First-principles data

crystal & symmetry & method & G [GPa] & elastic modulus [GPa] & experiment \\
\hline
W & - & r2SCAN & 162 & 417 & shear modulus 148 GPa (approximate, sample dependent), Young's modulus 407 GPa (wire) \\
LiSr4B3N6 & Im-3m & PBEsol & 43 & 108 & - \\
HfFeSi2 & Pbam & r2SCAN & 112 & 270 & - \\
orthorhombic Ba$_2$IrO$_5$ & Pnma & r2SCAN & 48 & 123 & - \\
tetragonal ScTiN$_2$ & P4/nmm & r2SCAN & 181 & 436 & - \\
cubic LiNi$_{12}$In$_{28}$ & Pm-3m & r2SCAN & 46 & 117 & - \\
BaNb2O5 & Cmmm & r2SCAN & 101 & 259 & - \\
Hg5Cd5Te2S8 & P21 & r2SCAN & 15 & 41 & - \\
orthorhombic ZnTiO$_3$ & Imma & r2SCAN+U & 57 & 154 & - \\
orthorhombic RbBaHfTaO$_6$ & Cmcm & r2SCAN & 57 & 148 & - \\
MnCo6Al5 & Cmmm & r2SCAN & 114 & 283 & - \\
orthorhombic Be$_2$GaGe$_2$N$_5$ & Cmc2$_1$ & r2SCAN & 143 & 348 & - \\